DFT results

According to WC, Ga2SSe2 (Immm) has a formation energy per atom of -0.45 eV/atom.
According to PET-OMAD-S (machine-learned potential), ZrSiC2 (P63mc) has a formation energy per atom of 0.01 eV/atom.
According to WC, rutile TaO2 (P42/mnm) has a DOS near EF (about ±0.2 eV) of 0.383 states/eV per atom.
According to rSCAN, MgAgAs-type TiPtGe (under uniaxial strain of +1.5% in the [110] direction, other dimensions fixed) (remark: doubtful) has an electron band mass of 0.57 mₑ.